Computed values

Hf$_2$Zr$_{13}$ in P$\bar{1}$ by DFT-r2SCAN → Fermi-level DOS projected onto Hf 5d orbitals (per eV per Hf atom) 0.66, Fermi-level DOS projected onto Zr 4d orbitals (per eV per Zr atom) 0.74
Y$_2$NiGe$_4$ in Amm2 by DFT-r2SCAN → Fermi-level DOS projected onto Y 4d orbitals (per eV per Y atom) 0.39, Fermi-level DOS projected onto Ni 3d orbitals (per eV per Ni atom) 0.37, Fermi-level DOS projected onto Ge 4s orbitals (per eV per Ge atom) 0.031, Fermi-level DOS projected onto Ge 4p orbitals (per eV per Ge atom) 0.22
La$_4$GeSbN in Cmcm by r2SCAN+rVV10 → Fermi-level DOS projected onto La 5d orbitals (per eV per La atom) 0.74, Fermi-level DOS projected onto La 4f orbitals (per eV per La atom) 0.080, Fermi-level DOS projected onto Ge 4s orbitals (per eV per Ge atom) 0.006, Fermi-level DOS projected onto Ge 4p orbitals (per eV per Ge atom) 0.18, Fermi-level DOS projected onto Sb 5s orbitals (per eV per Sb atom) 0.005, Fermi-level DOS projected onto Sb 5p orbitals (per eV per Sb atom) 0.088
La3Pt2AgIn3 in P-62m by DFT-r2SCAN → Fermi-level DOS projected onto La 5d orbitals (per eV per La atom) 0.58, Fermi-level DOS projected onto La 4f orbitals (per eV per La atom) 0.077, Fermi-level DOS projected onto Pt 5d orbitals (per eV per Pt atom) 0.14, Fermi-level DOS projected onto Ag 4d orbitals (per eV per Ag atom) 0.044, Fermi-level DOS projected onto In 5s orbitals (per eV per In atom) 0.030, Fermi-level DOS projected onto In 5p orbitals (per eV per In atom) 0.51
La$_2$Al$_2$Ge$_2$C in C2/m by DFT-r2SCAN → Fermi-level DOS projected onto La 5d orbitals (per eV per La atom) 0.12, Fermi-level DOS projected onto La 4f orbitals (per eV per La atom) 0.022, Fermi-level DOS projected onto Al 3p orbitals (per eV per Al atom) 0.016, Fermi-level DOS projected onto Ge 4s orbitals (per eV per Ge atom) 0.003, Fermi-level DOS projected onto Ge 4p orbitals (per eV per Ge atom) 0.13, Fermi-level DOS projected onto C 2p orbitals (per eV per C atom) 0.081
Ca$_3$IrGa$_2$ in Pnma by DFT-r2SCAN → Fermi-level DOS projected onto Ca 3d orbitals (per eV per Ca atom) 0.35, Fermi-level DOS projected onto Ir 5d orbitals (per eV per Ir atom) 0.50, Fermi-level DOS projected onto Ga 4s orbitals (per eV per Ga atom) 0.042, Fermi-level DOS projected onto Ga 4p orbitals (per eV per Ga atom) 0.86
InRh$_3$O$_6$ in Cmmm by DFT-r2SCAN → Fermi-level DOS projected onto In 5s orbitals (per eV per In atom) 0.017, Fermi-level DOS projected onto In 5p orbitals (per eV per In atom) 0.064, Fermi-level DOS projected onto Rh 4d orbitals (per eV per Rh atom) 1.04, Fermi-level DOS projected onto O 2p orbitals (per eV per O atom) 0.22
Cu$_5$SeS$_2$ in I4/mmm by r2SCAN+rVV10 → Fermi-level DOS projected onto Cu 3d orbitals (per eV per Cu atom) 0.32, Fermi-level DOS projected onto Se 4p orbitals (per eV per Se atom) 0.41, Fermi-level DOS projected onto S 3p orbitals (per eV per S atom) 0.81
Pu3Co in Cmcm by DFT-r2SCAN → Fermi-level DOS projected onto Pu 6d orbitals (per eV per Pu atom) 0.39, Fermi-level DOS projected onto Pu 5f orbitals (per eV per Pu atom) 1.73, Fermi-level DOS projected onto Co 3d orbitals (per eV per Co atom) 0.55
CaAuSi in P63/mmc by DFT-r2SCAN → Fermi-level DOS projected onto Ca 3d orbitals (per eV per Ca atom) 0.27, Fermi-level DOS projected onto Au 5d orbitals (per eV per Au atom) 0.14, Fermi-level DOS projected onto Si 3p orbitals (per eV per Si atom) 0.75
Ca2Pt4Ga3Al in P-4m2 by DFT-r2SCAN → Fermi-level DOS projected onto Ca 3d orbitals (per eV per Ca atom) 0.37, Fermi-level DOS projected onto Pt 5d orbitals (per eV per Pt atom) 0.22, Fermi-level DOS projected onto Ga 4s orbitals (per eV per Ga atom) 0.064, Fermi-level DOS projected onto Ga 4p orbitals (per eV per Ga atom) 0.44, Fermi-level DOS projected onto Al 3p orbitals (per eV per Al atom) 0.49
Hf$_3$NbGa$_2$ in Cmmm by DFT-r2SCAN → Fermi-level DOS projected onto Hf 5d orbitals (per eV per Hf atom) 0.78, Fermi-level DOS projected onto Nb 4d orbitals (per eV per Nb atom) 1.07, Fermi-level DOS projected onto Ga 4s orbitals (per eV per Ga atom) 0.012, Fermi-level DOS projected onto Ga 4p orbitals (per eV per Ga atom) 0.25